DFT results

Compound & Case & Method & Result \\
\hline
lutetium-doped GaN, hexagonal BN-like polymorph with planarity enforced, 33.3% cation-site doping & epitaxially strained to the (0001) plane of the wurtzite phase at +1% biaxial strain, single Ga32Lu16N48 SQS & r2SCAN+rVV10 & cell volume per cation 24.48 Å3; ratio of lattice constants c/a 1.450; mean in-plane stress (tensile positive) -12.6 GPa \\
Y-substituted polar orthorhombic HfO2 with Y on 6.25% of cation sites and 1.56% of the O sites vacant to compensate it & uniform cation-plane-crossing switching path through Pbcm (oxygen crosses), (111) film, ε_biax = -1%, one quasirandom Hf30Y2O63 cell & r2SCAN+rVV10 & transition-state cell volume normalized per cation site 32.58 Å3; computed energy gap (at the transition state) 3.8 eV \\